Simulation summary

free-standing Hf₀.₅Zr₀.₅O₂ slab (parent phase: polar orthorhombic Pca21, orientation: (111), cation layers: 5), peroxide-forming O adatoms at a coverage of 4 per 45 Å² on each side, polar axis along [001], Hf and Zr on alternating planes; LDA on r²SCAN+rVV10 geometries (remark: not checked against measurements); bulk energy of the parent phase with respect to monoclinic P21/c bulk 43.3 meV per cation; vacuum level (VL) offset of the +P face with respect to the −P face -1.04 eV
(2×2)-O/Ru(0001) with 1/4 ML of O at hcp sites, reaction Hf(NMe2)4 → C8H23HfN4* + H* (by C-H scission, on the surface's metal atoms; Hf(NMe2)4 = tetrakis(dimethylamido)hafnium), at a gas pressure of 10 Pa, in a 1.01 nm² simulation cell; transition-state theory on r²SCAN+rVV10 (remark: this method missed its lab check on sticking probabilities; crowded by its periodic images; with estimated vibrations); Arrhenius activation energy of the surface reaction starting from the adsorbed state at 250 °C 0.56 eV; log10 of the first-order pre-exponential factor for reaction of the adsorbed species in s⁻¹ at 250 °C 14.4; log k (base 10, k in s⁻¹) for the surface reaction from the adsorbed state at 250 °C 9.1; log10(k_rev/s⁻¹) at 250 °C 12.5; log10 of the reactive sticking coefficient at 250 °C 0.0